| Crystal | Space group | Method | Result |
|---|---|---|---|
| hexagonal RaCoO3 | P63/mmc | r2SCAN+U | nearest neighbours (Co–O) 1.88 Å; nearest neighbours (Ra–O) 2.92 Å |
| tetragonal KRu4O8 | I4/m | DFT-r2SCAN | nearest neighbours (Ru–O) 1.91 Å; nearest neighbours (K–O) 2.92 Å |
| orthorhombic K | Cmcm | DFT-r2SCAN | nearest neighbours (K–K) 4.76 Å |
| rhombohedral Na4La3CeS8 | R-3m | r2SCAN+rVV10 | nearest neighbours (Ce–S) 2.87 Å; nearest neighbours (La–S) 2.89 Å; nearest neighbours (Na–S) 2.96 Å |